Crystal & System & Functional & Remark & Energy of reaction of ½N$_{2}$ with the oxygen vacancy of charge 0 to give a filled site of charge -1 (Fermi level at the bottom of the conduction band, negative if energetically favourable) [eV] & Energy of reaction of ½N$_{2}$ with the oxygen vacancy of charge +2 to give a filled site of charge -1 (Fermi level at the bottom of the conduction band, negative if energetically favourable) [eV] \\
\hline
N on O's site in amorphous InGaZnO4 (cooled at 3 K/ps) & at an O site originally bonded to Ga at 1.85 Å, Zn at 1.96 Å, In at 2.16 Å, In at 2.38 Å & DD-PBE0 & a learned potential made the glass; not checked against measurements, and a related check on crystals missed; one site in one model & -0.75 & -3.16 \\